First-principles data

[PET-OMat-S (machine-learned potential)] VHf2Se2S4 (space group C2/m) (remark: doubtful: it includes the strain energy of another functional's geometry): energy of mixing from VHf2Se6 and VHf2S6 in the P-31m structure = -0.527 meV/atom